Calculated properties

gas-phase dissociative ionization e⁻ + Sn(tBu)(NMe2)3 → Sn(tBu)(NMe2)2 + NMe2⁺ + 2 e⁻; PBE0-D3(BJ)//ωB97X-D3(BJ) (remark: not checked against measurements; a ground state's spin is unsure; the ion is taken intact, though it has a lower isomer); thermodynamic threshold (T = 0 K) 10.97 eV
gas-phase reaction Bi(SiH3)3 → Bi(SiH3)2 + SiH3; a collision-limit estimate on ωB97M-V//PBE0-D3(BJ) (remark: not checked against measurements); log₁₀ of the upper-bound high-pressure-limit rate coefficient in s⁻¹ at 200 °C -6.3; log₁₀ of the upper-bound high-pressure-limit rate coefficient in s⁻¹ at 300 °C -2.0; log₁₀ of the upper-bound high-pressure-limit rate coefficient in s⁻¹ at 400 °C 1.0
gaseous ReH(CO)5; ωB97M-V//PBE0-D3(BJ); ground-state spin multiplicity, M = 2S + 1 1
O dangling bond (backed by one Ge) near the interface of GeO2 on Ge(001), 5.0 Å into the amorphous GeO2 from interface 2, total charge 0, reaction: O-H + H′2 → O-H′ + HH′; r2SCAN + harmonic transition-state theory (remark: one path at one site in one model; only H's modes are counted; no tunnelling; not checked against measurements); k_H/k_D for the forward reaction at 125 °C 2.7; k_H/k_D for the forward reaction at 400 °C 2.4; H/D KIE for the reverse step at 125 °C 2.7; H/D KIE for the reverse step at 400 °C 2.4
surface reaction cyclo[CCHCH(O)CHCHCH](ads) → cyclo[CCCH(O)CHCHCH](ads) + H(ads) on Mo(321); r2SCAN+rVV10//rev-vdW-DF2 (remark: the same calculation in rev-vdW-DF2 missed its lab check); barrier height from the adsorbed reactant to the transition state 0.22 eV
HfO2 [Pca21], interstitial H next to interstitial O, in its lowest form at each charge; HSE06 (remark: not checked against measurements); lowest diagonal component of the elastic dipole tensor in its principal axes, for charge state -1 and a Fermi level at the valence band edge (positive if it swells the crystal) 7.5 eV; P_2 (principal elastic dipole components ordered P_1 ≤ P_2 ≤ P_3, positive = expansive), q = -1, E_F = E_VBM 13.2 eV; P_max(q = -1, E_F = E_VBM), largest eigenvalue of the elastic dipole tensor (positive = expansion) 19.5 eV
gaseous Zr(SiH3)(OMe)3, name: trimethoxo(silyl)zirconium; ωB97M-V without VV10//ωB97X-D3(BJ) (remark: not checked against measurements); average static electronic dipole polarizability 19.9 Å3
amorphous Al2O3 with 7.2 OH/nm², Mo(C6H6)2 adsorbed, 10 Pa gas pressure, 1.11 nm² cell; transition-state theory on HSE06-D3(BJ)//r2SCAN+rVV10 (remark: not checked against measurements; a structure isn't fully relaxed; one patch of a glass that a learned potential made; the slab has a lower form); log10(θ) at adsorption-desorption equilibrium for the intact molecule, 250 °C, reactions ignored -3.5
(0001) surface of β-Si3N4 with 6.0 OH and 6.0 NH groups per square nanometre, tetrakis(dimethylamido)hafnium adsorbed on a full inhibitor layer of (dimethylamino)trimethylsilane (bound by SiMe3(NMe2) + H* → SiC3H9* + C2H7N; 2.0 per nm²), less one molecule per cell,, 1.50 nm² supercell; rev-vdW-DF2//r2SCAN+rVV10 (remark: not checked against measurements; the slab has a lower form); adsorption energy for molecular (undissociated) adsorption, negative if favorable -1.09 eV
gaseous chlorodimethylaluminium dimer ([AlMe2Cl]2), C atom (bonded to 3 H and Al; one of 4 alike), isolated, in vacuum; PBEsol ΔSCF on r2SCAN+rVV10 geometries (remark: its lab check passed, but lacked some of these elements); C 1s photoelectron peak position on a vacuum-referenced binding-energy scale calibrated with one experimental line 289.60 eV; C 1s chemical shift referenced to the carbon atom bonded to 4 H in the free CH4 molecule -1.24 eV
amorphous InGaZnO4 (cooled at 3 K/ps), O atom (neighbours Ga at 1.91 Å (which has 5 O), In at 2.07 Å (5 O), In at 2.12 Å (5 O); 2.42 Å from the defect) at an O vacancy (charge +2; the missing O was bonded to 3 In and 1 Zn; nearest metals In at 2.2 Å, In at 2.3 Å, In at 2.6 Å, Zn at 2.7 Å and Ga at 3.1 Å); r2SCAN (remark: not checked against measurements; a learned potential made the glass; without the cell's charged background, about 0.2 eV higher per unit of positive charge; with the core hole its sign may differ); O 1s binding energy shift in the initial-state approximation, relative to the O mean in the pristine film 0.21 eV; initial-state oxygen 1s core-electron binding energy minus that of the same atom without the defect 0.82 eV
reaction Nb(CH3O)5(g) + 2 SiH3N(CH3)2(g) → NbSi2(s) + 2 CH3NCH2(g) + 5 CO(g) + 23/2 H2(g); optB88-vdW//rev-vdW-DF2 (remark: this method missed its lab check, putting depositions too far uphill); reaction energy (electronic) 12.46 eV; reaction free energy at 200 °C with each gas at 1 bar 0.72 eV; reaction free energy at 300 °C with each gas at 1 bar -1.24 eV; reaction free energy at 400 °C with each gas at 1 bar -3.22 eV
hexagonal La2O3 [P-3m1], oxygen divacancy, charge -3, spin 3/2, on the O site with 4 La at a mean 2.39 Å and the O site with 4 La at a mean 2.39 Å, about C2h symmetry, nucleus: La with 6 O at 2.37 to 2.84 Å, 3.72 Å from the atom with the most spin, mean of 4 alike; HSE06 (remark: hardly checked against measurements for such a metal; the ground state is unsure; the orbital term is left out, and may be large; the isotropic part lacks core polarization); eigenvalue of the ¹³⁹La hyperfine interaction tensor with the smallest absolute value 5.33 MHz; intermediate-magnitude principal value of the ¹³⁹La hyperfine tensor 13.2 MHz; largest-magnitude principal value of the ¹³⁹La hyperfine tensor 19.4 MHz
ZrO2:Be (3.12 cat%) in the monoclinic P21/c phase with compensating V_O on 1.56% of sites, σ = 0, single SQS configuration, Zr31BeO63; r2SCAN+rVV10; average QTAIM atomic charge of Be 1.76 e; average QTAIM atomic charge of Zr 2.68 e; average QTAIM atomic charge of O -1.35 e
the reaction AlH2(CH2CHCH2)* → AlH(CH2CHCH2)* + H* on Al/Ir-terminated IrAl(110); optB88-vdW//rev-vdW-DF2 (remark: the same calculation in rev-vdW-DF2 missed its lab check; a bond is so stretched that an adsorbate may be little more than its pieces); barrier height from the adsorbed reactant to the transition state 0.14 eV
O vacancy near the SiO2/Si0.75Ge0.25(001) interface, with Si0.75Ge0.25 strained to Si, 0.9 Å into the Si0.75Ge0.25 from interface 1, total charge 0, reaction: Si-Si + HF → Si-F + H-Si; HSE06 + transition-state theory with a kT/h prefactor (remark: one path at one site in one model; the reactants have a lower arrangement; not checked against measurements); log10(k_f/s⁻¹) with zero-point energy correction at 125 °C 3.8; log10(k_f/s⁻¹) with zero-point energy correction at 400 °C 7.8
pair of neutral Ge and Sb atoms in vacuum, lowest-energy state found, separate α and β spatial orbitals; scalar-relativistic LDA (remark: unlike r2SCAN's); number of spin-up minus spin-down electrons with the atoms 0.5 Å apart 1
clean (0001) facet of Ru, full inhibitor layer of butanal (bound by butanal → C4H7O* + ½ H2), supercell area 1.57 nm², surface density 3.8 molecules per nm²; optB88-vdW//r2SCAN+rVV10 (remark: r2SCAN+rVV10 missed its lab check on layers' densities and losses); mean ΔE_rxn per molecule -1.17 eV; reaction energy for reinstating the most weakly bound molecule in the layer -0.97 eV
gaseous Mo(CO)3(PF3)⁺, cation of: tricarbonyl(trifluorophosphine)molybdenum; ωB97M-V//ωB97X-D3(BJ); spin multiplicity of the lowest electronic state 2
diamond cubic Si [Fd-3m], substitutional Pt dopant neighboring an interstitial F atom, charge 0, spin 1/2, about Cs symmetry, nucleus: F with 2 Si at 1.72 to 1.85 Å, part of the defect, 3.04 Å from the atom with the most spin; r2SCAN on HSE06 geometries (remark: sensitive to the k-mesh); net spin within the atom's Voronoi cell 0.003 electrons
Mg/Ta co-substituted rutile TiO2 (1 Mg and 2 Ta per 16 f.u., each replacing one Ti), lowest-energy configuration in the search, zero-stress geometry, symmetry Cm, a ≤ b along the parent rutile axes; LDA (remark: the same calculation in PBEsol on the r2SCAN+rVV10 structure missed its lab check; the rutile cell can't hold a distortion that may lower it); aa component of the electronic dielectric tensor 6.81; high-frequency dielectric constant along b 6.81; electronic (ion-clamped) permittivity along c 8.06
vacancy-compensated Mg-doped Pca2₁ HfO2, Mg on 3.12% of cation sites and vacancies on 1.56% of O sites, -3% biaxially strained (111) film, disorder represented by a single Hf31MgO63 SQS, concerted polarization flip via Pbcm as the oxygens pass between cations from one side of their plane to the other; r2SCAN (remark: the same calculation in r2SCAN+rVV10 missed its lab check; real films switch at far lower fields); intrinsic coercive field from the maximum slope of the switching path, forward 16.3 MV/cm; intrinsic coercive field from the maximum slope of the switching path, backward 17.7 MV/cm
bare Rh(111), S atom (bonded to 4 F, and to 2 Rh of the surface) of intact adsorbed SF4, coverage 1.01 per nm²; r2SCAN ΔSCF on r2SCAN+rVV10 geometries (remark: not checked against measurements); S 2p3/2 binding energy shift relative to S bonded to 4 F in gas-phase SF4, with the work function of the adsorbate-free surface added -5.47 eV; initial-state S 2p3/2 binding energy shift (vs. S bound to 4 F in gaseous SF4, work function of the adsorbate-free surface added) -0.80 eV; core-hole relaxation component of the sulfur 2p3/2 binding energy shift relative to S bonded to 4 F in an isolated SF4 molecule, vacuum-aligned by adding the work function of the adsorbate-free slab -4.67 eV
an isolated pair of neutral B and Ti atoms, lowest electronic state found, head-on collision, by centre-of-mass energy; scalar-relativistic PBE0 (remark: not checked against measurements); internuclear separation at closest approach for E = 1000 eV 0.3064 Å; internuclear separation at closest approach for E = 3000 eV 0.1824 Å